DFT results

compound	functional	remark	energy of the defect at the boundary minus that of the same defect in bulk Al$_3$Sc [eV]
diffusion of the pair of substitutional S and a vacancy on Sc sites along the Σ5 (210)[001] symmetric tilt grain boundary in L12 Al3Sc	RPBE	not checked against measurements	-1.15